Computed values

We ran r2SCAN on Ba$_3$Sr$_3$Sn$_2$O$_2$ (barium strontium tin oxide) [R$\bar{3}$m] and found that its formation energy is -1.66 eV/atom.

When the (11$\bar{2}$0) facet of MnCu$_3$Al$_6$ intermetallic [P3m1] (film thickness 6.1 Å) is calculated with PBEsol (remark: doubtful), the density of states within about 0.2 eV of the Fermi level is 0.488 states/eV per atom and the spin polarisation near the Fermi level is -33.81 %.

When Au$_3$AgGeSb$_3$ [Pm$\bar{3}$m] is calculated with rMS-RPBEl, the density of states within about 0.4 eV of the Fermi level is 0.462 states/eV per atom.

When neutral Cu on the Co site in Y$_5$Co$_2$Cu intermetallic [Fmmm] (32-atom supercell, referenced to the pure elements) is calculated with HSE06 (remark: doubtful: it includes the strain energy of another functional's geometry), the formation energy is -0.42 eV.

When VCo3 [Pm-3m] is calculated with vdW-DF2, the calculated band gap is 0.00 eV.

When Ac$_2$MnNiO$_6$ (actinium manganese nickel oxide) [C2/m] is calculated with HSE06, the calculated widest gap near the Fermi level is 2.619 eV, the calculated gap between filled and empty levels is 2.619 eV and the largest spin moment on one atom is 2.835 μB.

We ran B3LYP on KBOC [R3m] and found that its calculated widest gap near the Fermi level is 7.112 eV and its calculated gap between filled and empty levels is 7.112 eV.

When the (100) surface of RhPdAs [P4/nmm] (9.6 Å film) is calculated with HISS (remark: doubtful: it includes the strain energy of another functional's geometry), the surface energy is 1.47 J/m2.

As measured, Ni2GeO4 (Fd-3m) has an ordered moment of 2.2 μB (cubic, for Ni, 4.2 K). We ran PBEsol on spinel nickel germanate and found that its largest spin moment on one atom is 1.562 μB.

We ran PBEsol on the (100) facet of Sr$_2$Pd$_2$Ga intermetallic [Fdd2] (film thickness 10.1 Å) and found that its work function is 2.95 eV.

When LiMgPdSn-type SnCoFeTi is calculated with r2SCAN (remark: doubtful), the volume is 14.0 Å³/atom.

When As at the Sn position in CaYSn$_2$ intermetallic [P4/mmm] (1-in-16 replacement) is calculated with WC, the density of states within about 0.4 eV of the Fermi level is 0.605 states/eV per atom.

We ran PBEsol on the (001) facet of TiVSn intermetallic [I4/mmm] (film thickness 7.1 Å) and found that its calculated band gap is 0.00 eV.

When C substituting for N in Sc3NO3 [P21/m] (1 in 4) is calculated with LC-ωPBE, the calculated widest gap near the Fermi level is 6.600 eV, the calculated gap between filled and empty levels is 6.600 eV, the net spin moment of the cell is 1 μB and the largest spin moment on one atom is 0.548 μB.

We ran mBEEF on Bi at the Ge position in Ni$_5$GeSi [P4/mmm] (1-in-4 replacement) (remark: doubtful: it includes the strain energy of another functional's geometry) and found that its substitution energy is 1.90 eV.

When a neutral Ga-on-Co antisite in Mg2Co3Ga [R-3m] (24-atom cell) is calculated with PBEsol+DMFT, the largest lasting moment of a d shell in the paramagnet is 0.743 μB and the largest instantaneous moment of a d shell is 1.510 μB.

We ran vdW-DF-cx on Zn substituting for Al in TiRuRhAl [F-43m] (1 in 8) and found that its density of states within about 0.4 eV of the Fermi level is 0.256 states/eV per atom.

We ran SG4 on In at the Si position (next to 3 C) in Ge$_2$SiC [Pm] (1-in-6 replacement) (remark: doubtful: the average over energy may be far from the value at the Fermi level itself, and can even change the other way) and found that its density of states within about 0.4 eV of the Fermi level is 0.099 states/eV per atom.

When Cl at the S position in a sheet of Ta$_2$S (tantalum sulfide) (1-in-8 replacement) is calculated with HSE06, the substitution energy is 0.76 eV.

When P at the O position in La$_2$C$_2$N$_4$O [C2/c] (1-in-6 replacement) is calculated with HSE06, the calculated widest gap near the Fermi level is 1.853 eV, the calculated gap between filled and empty levels is 1.853 eV, the net spin moment of the cell is 1 μB and the largest spin moment on one atom is 0.536 μB.

When Co at the Pd position (next to 4 Pd, 3 Zn and 4 Zr) in Zr$_2$Pd$_4$ZnAl intermetallic [P$\bar{3}$m1] (1-in-16 replacement) is calculated with HSE06, the density of states within about 0.4 eV of the Fermi level is 0.471 states/eV per atom.

When a neutral Sr vacancy (14-fold site) in Sr3Ag2 [R-3] (30-atom cell) is calculated with r2SCAN, the mean outward shift of the defect site's first shell of neighbours is -0.023 Å and the largest shift of a host atom is 0.351 Å.

When the (100) facet of Sc$_2$MnGe$_2$ (scandium manganese germanide) [P4/mbm] (film thickness 6.5 Å) is calculated with r2SCAN+rVV10 (remark: not the ground state), the magnetic moment is 0.83 μB/atom.

We ran PBEsol on Y$_3$Cu$_4$Ga$_4$ intermetallic [Immm] and found that its density of states within about 0.4 eV of the Fermi level is 0.606 states/eV per atom.

We ran PBEsol on a neutral Cu-site vacancy (next to 9 Cu and 3 Mo) in MoCu$_5$ intermetallic [R$\bar{3}$c] (36-site supercell, μ_Cu at the Cu-rich limit) and found that its formation energy is 1.55 eV.

When Cd$_5$S$_2$SeTe$_2$ [Cm] is calculated with MACE-MPA-0 (machine-learned potential) (remark: without LO-TO splitting), the highest zone-center phonon is 254 cm-1.

When the (001) facet of Na$_3$NbSe$_4$ (sodium niobium selenide) [I$\bar{4}$3m] (film thickness 7.4 Å) is calculated with HSE06, the ionization potential is 6.61 eV.

When SnGeSi14 [I-4m2] is calculated with PBEsol, the lattice constant a is 7.799 Å and the lattice constant c is 11.03 Å.

When a neutral Co-site vacancy in Co$_2$Pd$_3$ intermetallic [R$\bar{3}$m] (35-site supercell, μ_Pd at the Pd-rich limit) is calculated with r2SCAN (remark: doubtful: the cells may differ in a second way, such as a distortion that only some of them made, so their differences needn't come from the stated change), the formation energy is 1.15 eV.

When LiAg$_3$Ru$_2$O$_6$ (lithium silver ruthenium oxide) [C2/m] is calculated with PBEsol+SOC, the density of states within about 0.4 eV of the Fermi level is 0.443 states/eV per atom, the largest spin moment on one atom is 1.414 μB and the largest orbital moment on one atom, in size is 0.039 μB.

When an atomically thin sheet of 4H(a)-tantalum diselenide (1 monolayer) is calculated with r2SCAN+D3(BJ), the cleavage energy is 0.45 J/m2.

When the (100) facet of RbNaO (rubidium sodium oxide) [P4/nmm] (film thickness 10.1 Å) is calculated with WC (remark: doubtful: it includes the strain energy of another functional's geometry), the surface energy is 0.36 J/m2.